Formula & System & Theory & Remark & Result \\
\hline
a Si dangling bond (backed by three C) with added SH near the interface of Al2O3 on 4H-SiC(0001) & 0.9 Å into the 4H-SiC from interface 1, the Si face, (0001), of 4H-SiC against Al2O3 & DFT-HSE06 & one site in one model; the passivant also bonds to other atoms; the passivant doesn't stay bonded at the defect; the defect moves or rebonds away from this site; its depth differs with its charge; this method missed its lab check & A$_{iso}$(33S) of the atom with the highest spin population, q = +1 24.5 MHz \\
an O vacancy with added SH near the interface of amorphous SiO2 on amorphous InGaZnO4 & 1.3 Å into the amorphous InGaZnO4 from interface 1 & DFT-HSE06 & one site in one model; the passivant doesn't stay bonded at the defect; this method missed its lab check & A$_{iso}$(33S) of the atom with the highest spin population, q = +4 30.8 MHz \\
Si(001)/Si$_{4}$O$_{5}$N$_{2}$ interface & Si dangling bond (backed by three Si, a model of the Pb1 centre) with added S near the interface, 1.1 Å on the silicon side of interface no. 2 & DFT-HSE06 & one site in one model; the passivant also bonds to other atoms; this method missed its lab check & A$_{iso}$(33S) of the atom with the highest spin population, q = 0 6.4 MHz \\
an O vacancy with added S near the interface of SiO2 on the polar faces of 4H-SiC & 0.9 Å into the amorphous SiO2 from interface 1, the Si face, (0001), of 4H-SiC against SiO2 & DFT-HSE06 & one site in one model; this method missed its lab check & A$_{iso}$(33S) of the atom with the highest spin population, q = +1 30.1 MHz \\